lone Ag adatom on Ag(111) strained biaxially by +1.5% by r2SCAN+rVV10 -> nearest-neighbour distance to Ag at the preferred adsorption site 2.71 Å, height above the topmost atom of the clean surface at the most stable adsorption site 2.07 Å, q_Bader at the most stable adsorption site 0.00 e, absolute Hirshfeld spin moment of the adatom at its most stable site 0.00 μB, E_hcp − E_fcc 0.007 eV